First-principles data

r²SCAN gives LaCuSb [P63/mmc] a ΔHf of -0.93 eV atom⁻¹. rev-vdW-DF2 predicts that S3Se3Sn2Ti [R3] has a ΔHf of -0.65 eV atom⁻¹. LDA predicts that MgS3Zn2 [C2221] (remark: doubtful: it includes the strain energy of another functional's geometry) has a ΔHf of -1.09 eV atom⁻¹. LDA predicts that Au2CNRh2Sr4 [I4/mmm] (remark: doubtful: it includes the strain energy of another functional's geometry) has a ΔHf of -0.55 eV atom⁻¹. AM05 gives GaLu2Si2 [Immm] (remark: doubtful: it includes the strain energy of another functional's geometry) a ΔHf of -0.75 eV atom⁻¹. PBEsol predicts that Ga2GeIr2 [P-3m1] (remark: doubtful: it relaxed to a cell whose proportions differ from the given one's by over 8%) has a ΔHf of -0.33 eV atom⁻¹. TM gives Hf2MgO5 [Cmcm] (remark: doubtful: it includes the strain energy of another functional's geometry) a ΔHf of -3.38 eV atom⁻¹. PBEsol predicts that AlCu3Y2 [R-3m] has a ΔHf of -0.31 eV atom⁻¹.